DFT results

formula; theory; singlet–triplet gap (ET − ES) [kJ/mol]
gaseous RuOF4; PBE0-D3(BJ)//ωB97X-D3(BJ); 22.1